Computed values

PtTe6 in R-3, (3-1-21) surface / r²SCAN+rVV10 / surface energy 0.4 J m⁻²
Pt$_{2}$Zr$_{3}$LiN in #227 / r²SCAN / E$_{f}$ -1.2 eV/atom
Rh$_{2}$Ge$_{3}$Te$_{3}$ in #148 / r²SCAN+rVV10 / E$_{f}$ -0.4 eV/atom
(10$\bar{1}$4)-oriented SnCa$_{7}$Te$_{8}$F$_{48}$ surface in #160 / r²SCAN / surface energy 0.2 J m⁻²
Ga$_{2}$SeS in #186 / r²SCAN+rVV10 / crystallographic density D$_{x}$ 4.51 g/cm³ / energy relative to competing phases 11 meV per atom / cohesion energy 3.67 eV/atom
AuRe8Te8Se8Cl31 in P1 / HSE06+D3 / calculated E$_{g}$^SOC 2.63 eV / crystallographic density D$_{x}$ 5.01 g/cm³ / energy relative to competing phases 19 meV per atom
Lu$_{2}$Te$_{3}$ in #70 / r²SCAN+D4 / crystallographic density D$_{x}$ 7.42 g/cm³ / energy relative to competing phases -140 meV per atom; vs measured: density 7.8 g/cm³ (orthorhombic, 298 K)
V$_{3}$CaO$_{6}$ in #137, neutral O vacancy / r²SCAN / ΔM$_{tot}$ per vacancy 2 μ_B
Ba10Tb20O39(O2) in Pm / r²SCAN / E$_{f}$ -3.5 eV/atom
Mn2Ga2Se5 in P-3m1 / r²SCAN+rVV10 / E$_{exf}$ 16.3 meV Å⁻² / exfoliation energy excluding the vdW contribution 2.9 meV Å⁻²
ScSr$_{2}$AsO$_{6}$ in #225 / r²SCAN / crystallographic density D$_{x}$ 5.45 g/cm³ / energy relative to competing phases 24 meV per atom / cohesion energy 5.62 eV/atom
EuGe$_{15}$SiTe$_{31}$ in #1 / HSE / calculated energy band gap 0.8 eV
SnGa$_{2}$ZnP$_{4}$ in #82 / HSE / calculated energy band gap 1.8 eV
Cr$_{2}$Li$_{3}$Na$_{3}$F$_{12}$ garnet / r²SCAN+U (remark: the magnetic order is undecided) / largest atom-resolved magnetic moment 2.42 μ_B / magnetization 0.30 T / energy by which FM order is favored over the best competing order 0.0 meV per magnetic atom
Sr$_{2}$GeVO$_{6}$ in #139 / r²SCANh / calculated minimum direct energy gap 1.86 eV / crystallographic density D$_{x}$ 5.87 g/cm³ / energy relative to competing phases 47 meV per atom
Ba$_{4}$C$_{7}$ in #122 / r²SCAN+rVV10 / net spin moment 0.0 μ_B/atom